Calculated properties

amorphous InGaZnO4 (cooled at 270 K/ps), 14 O atoms (those within 4 Å of the defect) at an O vacancy holding one H (charge +1; as H on metal; the missing O was bonded to 2 In and 2 Zn; nearest metals Zn at 2.0 Å, Zn at 2.0 Å, In at 2.1 Å, Zn at 3.2 Å and Ga at 3.3 Å)
functional: r2SCAN
remark: not checked against measurements; a learned potential made the glass; includes a lasting rearrangement of the glass; without the cell's charged background, about 0.2 eV higher per unit of positive charge
mean initial-state O 1s binding-energy shift (relative to the same atoms without the defect): -0.02 eV